Calculated properties

formula; case; method; remark; E_B(Co 2p3/2) − E_B(substrate Co 2p3/2) [eV]; Co 2p3/2 core-level shift excluding final-state screening, relative to the same line of the substrate [eV]; final-state (screening) contribution to the Co 2p3/2 binding energy shift from the substrate line [eV]
bare Co(0001); "surface Co atom (bonded to 9 Co, and to Mg of the adsorbate; 0.1 Å below the adsorbate-free surface's top heavy atom; one of 3 alike) beside intact adsorbed MgCp2, coverage 1.19 per nm²"; r²SCAN ΔSCF on r²SCAN+rVV10 geometries; "its lab check passed, but had no case like this; partly dissociated, with a bond stretched by over 18%; at best metastable, as a reacted form is lower; about the mean of a spin-split line"; -0.06; -0.08; 0.02